First-principles data

1. rhombohedral Zn<sub>3</sub>Hg<sub>2</sub>SeTe<sub>4</sub> (space group R3m, rhombohedral): PET-MAD-S 1.6 (machine-learned potential) (remark: without LO-TO splitting) highest zone-center phonon 217 cm-1